First-principles data

crystal	symmetry	system	method	remark	result
hexagonal La₂O₃	-	substitutional N on the O site, total magnetic moment 2 μB for q = +3 and 1 μB for q = +2	DD-r2SCAN + one-dimensional multiphonon theory with HSE06 coupling	one charge is never the lowest (negative U); the host also self-traps holes; such values missed their lab check badly, and real capture can be far faster	hole capture cross section by direct multiphonon emission at room temperature for the defect in charge state +2 5.2e-19 cm²
4H-SiC	P63mc	As on Si's site next to vanadium (V, which isn't a vacancy) on Si's site, on the hexagonal site of Si and the quasi-cubic site of Si, net spin 1 μB at charge +1 and 2 μB at charge 0	DD-r2SCAN + one-dimensional multiphonon theory with HSE06 coupling	from an extrapolated curve; other routes probably dominate; such values missed their lab check badly, and real capture can be far faster	hole capture cross section by direct multiphonon emission at room temperature for the defect in charge state 0 2.1e-21 cm²
α-Al₂O₃	No. 167	substitutional Si on the Al site next to a H interstitial defect, total magnetic moment 0 μB for q = +2 and 1 μB for q = +1	HISS + one-dimensional multiphonon theory with HSE06 coupling	it has rearranged away from the named sites; one charge is never the lowest (negative U); the pair isn't bound at some charges; one vibration describes it poorly; from an extrapolated curve; other routes probably dominate; such values missed their lab check badly, and real capture can be far faster	direct non-radiative multiphonon capture cross-section for electrons at room temperature, defect initially in charge state +2 6.6e-16 cm²
anatase TiO₂	-	substitutional vanadium on the Ti site, total magnetic moment 0 μB for q = +1 and 1 μB for q = 0	HSE06 + one-dimensional multiphonon theory	the carrier changes its orbital on the way; the host also self-traps holes; such values missed their lab check badly, and real capture can be far faster	hole capture cross section by direct multiphonon emission at room temperature for the defect in charge state 0 1.1e-20 cm²; hole capture cross section by direct multiphonon emission at 150 K for the defect in charge state 0 6.1e-21 cm²; hole capture cross section by direct multiphonon emission at 450 K for the defect in charge state 0 2.8e-20 cm²; hole capture coefficient C_p at room temperature by direct multiphonon capture, initial charge state 0 1.1e-13 cm³/s; thermal activation energy of σ_p near 300 K, hole capture by the defect in charge state 0 0.05 eV
monoclinic ZrO₂	No. 14	substitutional As on the O site, 4-coordinate O site, mean O–Zr bond length 2.21 Å, spin-only moments 0 μB (charge +3) and 1 μB (charge +2), charge +2 in a higher-lying local minimum	r2SCAN + one-dimensional multiphonon theory with HSE06 coupling	it has rearranged away from the named sites; one charge is never the lowest (negative U); from an extrapolated curve; near or past the s-wave limit, so it only shows fast capture; such values missed their lab check badly, and real capture can be far faster	direct non-radiative multiphonon capture cross-section for electrons at room temperature, defect initially in charge state +3 7.1e-13 cm²
cubic In₂O₃	-	substitutional Rh on the In site, In site in a shell of 6 O, mean radius 2.18 Å, charge states +1 and 0 with net moments of 1 μB and 0 μB respectively	HISS + one-dimensional multiphonon theory with HSE06 coupling	the host also self-traps holes; such values missed their lab check badly, and real capture can be far faster	hole capture cross section by direct multiphonon emission at room temperature for the defect in charge state 0 2.7e-18 cm²
zinc blende GaP	No. 216	substitutional vanadium on the Ga site, total magnetic moment 2 μB for q = 0 and 3 μB for q = -1	DD-r2SCAN + one-dimensional multiphonon theory with HSE06 coupling	from an extrapolated curve; other routes probably dominate; such values missed their lab check badly, and real capture can be far faster	direct non-radiative multiphonon capture cross-section for electrons at room temperature, defect initially in charge state 0 2.6e-19 cm²
o-HfO₂	No. 29	O self-interstitial, total magnetic moment 1 μB for q = +1 and 0 μB for q = 0	HSE06 + one-dimensional multiphonon theory	one charge is never the lowest (negative U); the carrier changes its orbital on the way; from an extrapolated curve; such values missed their lab check badly, and real capture can be far faster	hole capture cross section by direct multiphonon emission at room temperature for the defect in charge state 0 3.4e-16 cm²; hole capture cross section by direct multiphonon emission at 150 K for the defect in charge state 0 4.2e-16 cm²; hole capture cross section by direct multiphonon emission at 450 K for the defect in charge state 0 2.9e-16 cm²; hole capture coefficient C_p at room temperature by direct multiphonon capture, initial charge state 0 2.1e-09 cm³/s; thermal activation energy of σ_p near 300 K, hole capture by the defect in charge state 0 -0.01 eV